First-principles data

RPBE gives a Si dangling bond bonded to two O atoms and one Si atom near the interface between SiO2 and Si(111) (1.4 Å into the amorphous SiO2 from interface 1, total charge 0, reaction: Si-H + H′2 → Si-H′ + HH′) (remark: one path at one site in one model; the same calculation in HSE06 missed its lab check) a forward activation energy of 1.92 eV, an E_TS − E_FS of 1.92 eV and a reaction energy, ΔE of 0.00 eV.
RPBE predicts that an unsaturated Si bond (backing atoms Ge, Ge, Si) in the vicinity of the boundary between HfO2/SiO2 and Si0.75Ge0.25(001) constrained to the Si in-plane lattice parameter (0.6 Å into the Si0.75Ge0.25 from interface 4, the lower (001) face of Si0.75Ge0.25 against SiO2, total charge 0, reaction: Si-F → bare Si + F in a nearby bond) (remark: one path at one site in one model; more than one step, with one saddle converged; not checked against measurements) has a forward activation energy of 2.10 eV and an E_TS − E_FS of 0.53 eV.
HSE06 gives a C DB with three Si nearest neighbours near the interface of SiO2/4H-SiC, polar faces (0.8 Å into the 4H-SiC from interface 2, the C face, (000-1), of 4H-SiC against SiO2, total charge +1, reaction: among the atoms of C-H + H in a bond of the channel, a step that breaks C-H and Si-H and forms C-H and C-Si) (remark: one path at one site in one model; a more direct path may be much lower; this method missed its lab check) a forward activation energy of 0.87 eV.
HSE06 predicts that an O vacancy near the interface of SiO2 on Si0.75Ge0.25(001) strained to Si (0.9 Å into the Si0.75Ge0.25 from interface 1, total charge 0, reaction: Si-Si + H2O → Si-OH + H-Si) (remark: one path at one site in one model; the bonds that change differ from those named; the reactants have a lower arrangement; not checked against measurements) has a forward activation energy of 0.33 eV and a reaction energy, ΔE of -1.09 eV.
HSE06 gives an O vacancy near the interface of SiO2 on relaxed Si0.25Ge0.75(001) (0.1 Å into the Si0.25Ge0.75 from interface 1, total charge +1, reaction: Si-H-Si → Si-Si + H on a nearby anion) (remark: one path at one site in one model; not checked against measurements) a forward activation energy of 1.92 eV.
RPBE gives a regular Al-O bond near the Al2O3/4H-SiC(0001) interface (1.3 Å into the amorphous Al2O3 from interface 1, the Si face, (0001), of 4H-SiC against Al2O3, total charge 0, reaction: among the atoms of Al-O + HF, a step that breaks O-H and forms O-H) (remark: one path at one site in one model; a more direct path may be much lower; not checked against measurements) a forward activation energy of 1.08 eV and an E_TS − E_FS of 0.71 eV.
HISS gives regular Si–O bond near the interface between amorphous SiO2 and amorphous HfO2 on top of it (1.3 Å into the amorphous SiO2 from interface 1, total charge 0, reaction: among the atoms of Si-O + HCl, a step that breaks Cl-H and forms O-H and Si-Cl) (remark: one path at one site in one model; a more direct path may be much lower; more than one step, with one saddle converged; not checked against measurements) a forward activation energy of 2.79 eV.
HISS gives an N dangling bond (backed by three Al) near the interface of Al2O3 on Al0.25Ga0.75N(0001) (1.1 Å into the Al0.25Ga0.75N from interface 2, the N face, (000-1), of Al0.25Ga0.75N against Al2O3, total charge 0, reaction: N-H + H′2 → N-H′ + HH′) (remark: one path at one site in one model; not checked against measurements) a forward activation energy of 2.23 eV, an E_TS − E_FS of 2.23 eV and a reaction energy, ΔE of 0.00 eV.